v2-sregTM gives Te substituting for I (site 1 of 2) in Tl2ScKI6 in R3 (1 in 18) (remark: doubtful: the moment doesn't fit the electron count, so bands are partly filled on this k-mesh) a cell spin magnetic moment of 1.203 μ_B and a highest spin moment of any atom of 0.345 μ_B. TM gives a neutral Cd vacancy defect in Hg5Cd2Te7 in I-4m2 (28-atom cell) (remark: doubtful: the moment doesn't fit the electron count, so bands are partly filled on this k-mesh) a cell spin magnetic moment of 0.587 μ_B and a highest spin moment of any atom of 0.067 μ_B.